Within LDA (VWN), a (0001)-cut slab of CoCu4 (~10 Å thick ({111} of the parent cubic lattice), outermost Cu replaced by Fe) is found to have a near-Fermi-level density of states (DOS, window half-width ≈ 0.2 eV) of 1.149 states/eV per atom, a spin polarization near the Fermi level of -53.48 % and a max. atomic spin moment ms of 2.380 μ_B.
Within TM, Pb substituting for Al (13-fold site) in Mn2FeAl3 (P4/mmm) (1 in 12) is found to have a near-Fermi-level density of states (DOS, window half-width ≈ 0.4 eV) of 0.719 states/eV per atom, a spin polarization near the Fermi level of -26.40 %, a net magnetic moment of the simulation cell (spin only) of 21.4 μ_B and a max. atomic spin moment ms of 2.765 μ_B.
Within HISS, the (110) surface of Sc2InAlN4 (P4mm) (11.1 Å film) is found to have an electron affinity (EA) of 2.30 eV.
The (110) facet of NbAu (P4/mmm) (6.0 Å thick) was studied in r2SCAN, where its calculated VBM–CBM gap equals 0.00 eV.